[r²SCAN (unrelaxed)] B for Si in plane 3 (site 1, with 4 Si as neighbours) at a contact of amorphous Ti0.50Si0.50 on Si, sample 15: energy change on segregation from the bulk = -0.437 eV, change in electron Schottky barrier height = 0.489 eV
[PET-MAD (a learned potential, unrelaxed)] S impurity occupying Si site 3 in atomic plane 1 of an amorphous Ti0.50(Si,Ge)0.50 contact to Si0.5Ge0.5 (sample 1, neighbouring atoms: 1 Ti, 1 Ge and 2 Si): energy change on segregation from the bulk = -1.37 eV